Crystal	Space group	Case	Method	Result
RhPd	No. 141	+3% [001] uniaxial strain, lateral dimensions fixed	DFT (r2SCAN)	mean nearest-neighbour distance 2.726 angstrom; minimum distance from Pd to its nearest neighbors 2.726 angstrom; d_max from Pd to its first coordination shell 2.768 angstrom
Mo2SSe3	No. 6	at the lattice parameters of Hf2SSe3	r²SCAN+rVV10	mean nearest-neighbour distance 2.518 angstrom; ⟨dNN⟩ (Mo site, 6-fold coordination) 2.619 angstrom
Ga2S2Te	No. 166	-3% biaxial strain parallel to (0001), zero out-of-plane strain	r²SCAN+D3(BJ)	mean nearest-neighbour distance 2.446 angstrom; minimum distance from Ga to its nearest neighbors 2.328 angstrom; d_max from Ga to its first coordination shell 2.328 angstrom
CdTe	No. 136	+3.38% shear deformation between [001] and [110]	hybrid DFT (HSE06)	mean nearest-neighbour distance 2.815 angstrom; minimum distance from Cd to its nearest neighbors 2.811 angstrom; d_max from Cd to its first coordination shell 2.878 angstrom